Computed values

amorphous Ga-Zn oxide (Ga:Zn = 2:1), hydroxyl's O at interstitial H (charge -1; with two electrons trapped on metals) by HSE06 on r2SCAN geometries (remark: such values missed their lab check; a learned potential made the glass; some sites may ionize in a larger cell; some sites aren't minima in HSE06; most sites include a lasting rearrangement of the glass) → size of the quadrupole coupling C_Q of ¹⁷O (mean over the 10 sites where it's bonded to 1 Ga and 2 Zn) 5.21 MHz
amorphous In-Ga-Zn-O (In:Ga:Zn = 2:1:3), O atom (of those within 4 Å) whose 1s level changes most at an O vacancy (charge 0) by HSE06 on r2SCAN geometries (remark: such values missed their lab check; a learned potential made the glass; some sites may ionize in a larger cell; some sites include a lasting rearrangement of the glass) → size of the quadrupole coupling C_Q of ¹⁷O (mean over 27 sites) 3.22 MHz, size of the quadrupole coupling C_Q of ¹⁷O (lowest of 27 sites) 1.69 MHz, size of the quadrupole coupling C_Q of ¹⁷O (highest of 27 sites) 5.84 MHz, scatter (1σ) of the size of the quadrupole coupling C_Q of ¹⁷O (over 27 sites) 1.28 MHz, size of the quadrupole coupling C_Q of ¹⁷O (mean over the 3 sites where it's bonded to 2 In and 1 Ga) 4.05 MHz, size of the quadrupole coupling C_Q of ¹⁷O (mean over the 4 sites where it's bonded to 2 In and 2 Zn) 2.76 MHz
amorphous In-Ga-Zn-O (In:Ga:Zn = 1:2:1), O atom (of those within 4 Å) whose 1s level changes most at an O vacancy (charge +2) by HSE06 on r2SCAN geometries (remark: such values missed their lab check; a learned potential made the glass; some sites aren't minima in HSE06; some sites include a lasting rearrangement of the glass) → size of the quadrupole coupling C_Q of ¹⁷O (mean over 34 sites) 4.37 MHz, size of the quadrupole coupling C_Q of ¹⁷O (lowest of 34 sites) 1.31 MHz, size of the quadrupole coupling C_Q of ¹⁷O (highest of 34 sites) 6.80 MHz, scatter (1σ) of the size of the quadrupole coupling C_Q of ¹⁷O (over 34 sites) 1.54 MHz, size of the quadrupole coupling C_Q of ¹⁷O (mean over the 6 sites where it's bonded to 2 Ga and 1 Zn) 5.50 MHz, size of the quadrupole coupling C_Q of ¹⁷O (mean over the 3 sites where it's bonded to 2 Ga and 2 Zn) 3.92 MHz
amorphous InGaZnO4, O atom (of those within 4 Å) whose 1s level changes most at an O vacancy (charge +2) by LAK on r2SCAN geometries (remark: such values missed their lab check; a learned potential made the glass; some sites include a lasting rearrangement of the glass) → size of the quadrupole coupling C_Q of ¹⁷O (mean over the 11 sites where it's bonded to 1 In, 1 Ga and 2 Zn) 2.40 MHz
amorphous In-Ga-Zn-O (In:Ga:Zn = 2:3:1), hydroxyl's O at interstitial H (charge +1) by HSE06 on r2SCAN geometries (remark: such values missed their lab check; a learned potential made the glass; some sites aren't minima in HSE06; some sites include a lasting rearrangement of the glass) → size of the quadrupole coupling C_Q of ¹⁷O (mean over the 6 sites where it's bonded to 3 In) 5.12 MHz, size of the quadrupole coupling C_Q of ¹⁷O (mean over the 9 sites where it's bonded to 1 In and 1 Ga) 6.48 MHz, size of the quadrupole coupling C_Q of ¹⁷O (mean over the 3 sites where it's bonded to 1 In and 2 Ga) 4.76 MHz, size of the quadrupole coupling C_Q of ¹⁷O (mean over the 4 sites where it's bonded to 1 In, 1 Ga and 1 Zn) 5.34 MHz
amorphous In-Ga-Zn-O (In:Ga:Zn = 1:1:2), hydroxyl's O at an O vacancy holding two H (charge +2) by r2SCAN (remark: such values missed their lab check; a learned potential made the glass; some sites include a lasting rearrangement of the glass) → size of the quadrupole coupling C_Q of ¹⁷O (mean over 8 sites) 5.53 MHz, size of the quadrupole coupling C_Q of ¹⁷O (lowest of 8 sites) 3.98 MHz, size of the quadrupole coupling C_Q of ¹⁷O (highest of 8 sites) 6.79 MHz, scatter (1σ) of the size of the quadrupole coupling C_Q of ¹⁷O (over 8 sites) 1.04 MHz
amorphous Ga-Zn oxide (Ga:Zn = 1:2), hydroxyl's O at interstitial H (charge +1) by LAK on r2SCAN geometries (remark: such values missed their lab check; a learned potential made the glass; most sites include a lasting rearrangement of the glass) → size of the quadrupole coupling C_Q of ¹⁷O (mean over 27 sites) 5.86 MHz, size of the quadrupole coupling C_Q of ¹⁷O (lowest of 27 sites) 4.25 MHz, size of the quadrupole coupling C_Q of ¹⁷O (highest of 27 sites) 7.15 MHz, scatter (1σ) of the size of the quadrupole coupling C_Q of ¹⁷O (over 27 sites) 0.82 MHz, size of the quadrupole coupling C_Q of ¹⁷O (mean over the 7 sites where it's bonded to 1 Ga and 1 Zn) 6.09 MHz, size of the quadrupole coupling C_Q of ¹⁷O (mean over the 6 sites where it's bonded to 1 Ga and 2 Zn) 5.22 MHz
amorphous In-Ga-Zn oxide (In:Ga:Zn = 3:1:2), hydroxyl's O at interstitial H (charge +1) by r2SCAN (remark: such values missed their lab check; a learned potential made the glass; some sites aren't minima in HSE06; some sites include a lasting rearrangement of the glass) → size of the quadrupole coupling C_Q of ¹⁷O (mean over the 6 sites where it's bonded to 3 In) 5.37 MHz
amorphous In-Ga-Zn-O (In:Ga:Zn = 2:1:1), O atom (of those within 4 Å) whose 1s level changes most at an O vacancy (charge +2) by HSE06 on r2SCAN geometries (remark: such values missed their lab check; a learned potential made the glass; some sites aren't minima in HSE06; some sites include a lasting rearrangement of the glass) → size of the quadrupole coupling C_Q of ¹⁷O (mean over 34 sites) 3.63 MHz, size of the quadrupole coupling C_Q of ¹⁷O (lowest of 34 sites) 0.39 MHz, size of the quadrupole coupling C_Q of ¹⁷O (highest of 34 sites) 6.75 MHz, scatter (1σ) of the size of the quadrupole coupling C_Q of ¹⁷O (over 34 sites) 1.52 MHz, size of the quadrupole coupling C_Q of ¹⁷O (mean over the 4 sites where it's bonded to 2 In and 1 Ga) 5.41 MHz, size of the quadrupole coupling C_Q of ¹⁷O (mean over the 4 sites where it's bonded to 2 In, 1 Ga and 1 Zn) 2.91 MHz